| formula | symmetry | functional | average second-order on-site IFC of K atoms [N/m] | average second-order on-site IFC of Be atoms [N/m] | average second-order on-site IFC of C atoms [N/m] | average second-order on-site IFC of O atoms [N/m] |
|---|---|---|---|---|---|---|
| K2Be(C2O4)2 | Pnma | r²SCAN | 40 | 302 | 881 | 440 |